DFT results

| Formula | Functional | Remark | Formation energy of a W vacancy, E_f^vac [eV] | Energy of formation of a W self-interstitial [eV] |
|---|---|---|---|---|
| W self-diffusion in bulk bcc W | RPBE | the same calculation in r2SCAN missed its lab check | 3.18 | 10.24 |